Simulation summary

* AgGaTe2 (I-42d), Co substituting for Ag, 1 in 10: BEEF-vdW (remark: doubtful: the moment doesn't fit the electron count, so bands are partly filled on this k-mesh) net spin magnetisation per cell 2.248 Bohr magnetons, maximum atom-resolved spin moment 1.835 Bohr magnetons
* cubic Al1 H6 Li1 Rb2 (Fm-3m), Ba at the Rb position, 1 out of 8: SCAN (remark: doubtful) net spin magnetisation per cell 0.396 Bohr magnetons, maximum atom-resolved spin moment 0.020 Bohr magnetons
* LiBa2CuP2 (P-6m2), Zn substituting for Li, 1 in 4: PBEsol (remark: doubtful) net spin magnetisation per cell 0.247 Bohr magnetons, maximum atom-resolved spin moment 0.013 Bohr magnetons
* monoclinic Au2 Cs2 S4 Sn1 (C2/c), Ga at the Sn position, 1 out of 4: r2SCAN+rVV10 net spin magnetisation per cell 1 Bohr magnetons, maximum atom-resolved spin moment 0.294 Bohr magnetons
* cubic calcium metasilicate perovskite (Pm-3m), Y at the Ca position, Y doping level: 25%: r2SCAN+D3(BJ)-ATM (remark: doubtful) net spin magnetisation per cell 0.219 Bohr magnetons, maximum atom-resolved spin moment 0.069 Bohr magnetons
* triclinic B2 Ga1 Lu1 N1 O5 (P1), intermediate pair: PBEsol net spin magnetisation per cell 2 Bohr magnetons, maximum atom-resolved spin moment 0.472 Bohr magnetons, pairwise interaction energy ΔE_int (positive = repulsive) 0.021 eV
* wolframite-type scandium niobate, Ta at the Sc position, 1 out of 4: LDA net spin magnetisation per cell 1.93 Bohr magnetons, maximum atom-resolved spin moment 0.517 Bohr magnetons
* trigonal As1 Ga6 In2 N7 (P3m1), neutral vacant In site (site 1 of 2), 48 atoms per supercell: WC (remark: doubtful: the moment doesn't fit the electron count, so bands are partly filled on this k-mesh) net spin magnetisation per cell 1.789 Bohr magnetons, maximum atom-resolved spin moment 0.216 Bohr magnetons
* CsAgBr2Cl (I4/mmm), Se substituting for Cl, 1 in 6: TM (remark: doubtful: the moment doesn't fit the electron count, so bands are partly filled on this k-mesh) net spin magnetisation per cell 0.858 Bohr magnetons, maximum atom-resolved spin moment 0.291 Bohr magnetons
* Al1 Au1 Br3 Cl1, S at the Br position (site 2 of 3) in a sheet, 1 out of 18: TASK net spin magnetisation per cell 1 Bohr magnetons, maximum atom-resolved spin moment 0.384 Bohr magnetons
* monoclinic tribarium tungstate (P21/c), N at the O position (site 1 of 3), N doping level: 8.33%: PBEsol net spin magnetisation per cell 1 Bohr magnetons, maximum atom-resolved spin moment 0.569 Bohr magnetons
* Ga8N7P (Cm), neutral Ga vacancy (site 3 of 6), 32-atom cell: PBEsol (remark: doubtful) net spin magnetisation per cell 0.101 Bohr magnetons, maximum atom-resolved spin moment 0.009 Bohr magnetons
* tetragonal gold(I) chloride (I41/amd), Pb at the Au position, 1 out of 16: PBEsol net spin magnetisation per cell 0.925 Bohr magnetons, maximum atom-resolved spin moment 0.184 Bohr magnetons
* monoclinic B2 Cu1 O5 Ra1 (C2), neutral Cu self-interstitial, 27 atoms per supercell: rev-vdW-DF2+U (remark: doubtful) net spin magnetisation per cell 2 Bohr magnetons
* Ga5Al2As5Sb2 (Cm), neutral Sb vacancy (next to 3 Al and 1 Ga), 42-atom cell: HSE06 (remark: doubtful) net spin magnetisation per cell 0.500 Bohr magnetons, maximum atom-resolved spin moment 0.081 Bohr magnetons
* BiRhF6 (R-3), Ru substituting for Rh, 1 in 4: r2SCAN+rVV10 net spin magnetisation per cell 1 Bohr magnetons, maximum atom-resolved spin moment 0.729 Bohr magnetons
* hexagonal germanium diiodide (P63mc), Au at the Ge position, 1 out of 8: MGGAC net spin magnetisation per cell 1.018 Bohr magnetons, maximum atom-resolved spin moment 0.330 Bohr magnetons
* monoclinic Ra1 S2 (C2/c), As at the S position, 1 out of 16: r2SCAN net spin magnetisation per cell 1 Bohr magnetons, maximum atom-resolved spin moment 0.283 Bohr magnetons
* tetragonal Co1 Ru1 Sc6 (I4/mmm), neutral vacant Sc site (4-fold site), 32 atoms per supercell: HSE06 (remark: doubtful) net spin magnetisation per cell 9.273 Bohr magnetons
* GaAl4N2P3 (I-4m2), Hg substituting for Al (site 1 of 2), 1 in 20: r2SCAN (remark: doubtful) net spin magnetisation per cell 0.333 Bohr magnetons, maximum atom-resolved spin moment 0.036 Bohr magnetons
* orthorhombic cesium iodate (Pmn21), Ge at the I position, 1 out of 6: PBEsol (remark: doubtful: it relaxed to a cell whose proportions differ from the given one's by over 8%) net spin magnetisation per cell 0.538 Bohr magnetons, maximum atom-resolved spin moment 0.093 Bohr magnetons
* thortveitite (Sc2Si2O7) (C2/m), Mn substituting for Si, 1 in 6: WC net spin magnetisation per cell 3 Bohr magnetons, maximum atom-resolved spin moment 2.476 Bohr magnetons
* monoclinic Cl1 Gd1 H2 O2 (P21/m), neutral vacant H site (site 2 of 2), 24 atoms per supercell: MS0 (remark: doubtful) net spin magnetisation per cell 27 Bohr magnetons, maximum atom-resolved spin moment 6.831 Bohr magnetons
* tetragonal zircon BiVO4 (I41/amd), W substituting for V, 1 in 6: r2SCAN net spin magnetisation per cell 1 Bohr magnetons, maximum atom-resolved spin moment 0.322 Bohr magnetons
* orthorhombic ordered InSe0.75S0.25 (Pmm2), Ge at the In position (site 4 of 4), 1 out of 16: r2SCAN+D3(BJ) (remark: doubtful: the moment doesn't fit the electron count, so bands are partly filled on this k-mesh) net spin magnetisation per cell 0.556 Bohr magnetons, maximum atom-resolved spin moment 0.086 Bohr magnetons
* orthorhombic Au1 K1 P1 Rb1 (Amm2), Sn at the P position (4-fold site), 1 out of 8: PBEsol net spin magnetisation per cell 0.988 Bohr magnetons, maximum atom-resolved spin moment 0.127 Bohr magnetons
* monoclinic Al1 Ga1 Mg1 O4 (Cm), Pb at the Al position (6-fold site), 1 out of 8: PBEsol net spin magnetisation per cell 0.926 Bohr magnetons, maximum atom-resolved spin moment 0.163 Bohr magnetons
* trigonal F6 Na1 Sr1 V1 (P312), neutral vacant F site, 27 atoms per supercell: PBEsol net spin magnetisation per cell 7 Bohr magnetons, maximum atom-resolved spin moment 1.924 Bohr magnetons
* monoclinic ordered In0.125Al0.875N (Pm), C at the N position (site 2 of 8), 1 out of 16: HSE06 net spin magnetisation per cell 1 Bohr magnetons, maximum atom-resolved spin moment 0.354 Bohr magnetons
* scheelite-type barium molybdate (I41/a), Lu at the Mo position, 1 out of 4: PBEsol net spin magnetisation per cell 3 Bohr magnetons, maximum atom-resolved spin moment 0.527 Bohr magnetons
* triclinic barium zinc pyrophosphate (P-1), Lu at the Ba position, 1 out of 4: r2SCAN net spin magnetisation per cell 1 Bohr magnetons, maximum atom-resolved spin moment 0.103 Bohr magnetons
* hexagonal Mo3 N4 Ru1 (P-6m2), Mn at the Mo position (site 4 of 4), Mn doping level: 5.56%: r2SCAN (remark: doubtful) net spin magnetisation per cell 11.44 Bohr magnetons